Calculated properties

Experimentally, NdPt2 (Fd-3m) has a = 7.694 Å (C15 Cu2Mg type). According to revTPSS, NdPt2 [Fd-3m] has a lattice constant a of 7.700 Å.